Simulation summary

1. HfO2 (Pca2₁), (101) film at -3% biaxial strain, uniform polarization reversal with the polar and spacer layers swapping roles: r²SCAN+rVV10 mean travel of the anions relative to the cations 0.606 Å, effective charge of an anion over its travel -1.97 e